Task: estimate the vdW-DF2 result for V4NO (space group I41md).
Answer: volume 11.5 Å³/atom

Task: estimate the r2SCAN result for NaRhF6 (space group R-3) (-0.5% biaxial strain in the (0001) plane).
Answer: density of states within about 0.2 eV of the Fermi level 0.684 states/eV per atom, spin polarisation near the Fermi level -100 %, largest spin moment on one atom 1.230 μB and mean in-plane stress, positive in tension -0.139 GPa